Simulation summary

* trigonal BeBaTe2 (P3m1): PET-OMat-S+D3(BJ) (machine-learned potential) (remark: without LO-TO splitting) highest phonon wavenumber at q = 0 (without LO–TO splitting) 427 cm⁻¹
* InTe, 2D form, at the lattice parameters of InSe: PBE+D4 calculated bandgap 1.19 eV